Computed values

We ran PBEsol on lithium oxide (Pnma) (at a pressure of 4 GPa) and found that its hole effective mass (harmonic mean over directions) is 1.487 m0. We ran rVV10 on C8H9NOS (P-1) (at a pressure of 3 GPa) and found that its hole effective mass (harmonic mean over directions) is 2.056 m0. We ran r²SCAN on SrY2Cl8 (P4/mmm) and found that its hole effective mass (harmonic mean over directions) is 1.119 m0, its G_H is 16.76 GPa, its isotropic Young's modulus in the Voigt–Reuss–Hill (VRH) scheme is 44.03 GPa, its elastic constant C11 is 105.8 GPa and its elastic constant C12 is 19.00 GPa. When Cd2BiPSe6 (Cmc21) is calculated with LDA (remark: doubtful), the hole effective mass (harmonic mean over directions) is 0.533 m0.